{"formula": "Li6CuAl2 (11-23) surface", "sg": "R-3m, No. 166", "xc": "r²SCAN", "vacuum work function [eV]": 3.1}
{"formula": "TiMoC2 (10-10) surface", "sg": "P6_3/mmc, No. 194", "xc": "r²SCAN", "vacuum work function [eV]": 4.1}
{"formula": "NiRuSbTe3", "sg": "P21", "case": "(100) surface", "xc": "r²SCAN", "vacuum work function [eV]": 4.9}
{"formula": "V3Ru (1 1 1) surface", "sg": "Fm-3m, No. 225", "xc": "r²SCAN", "vacuum work function [eV]": 3.7}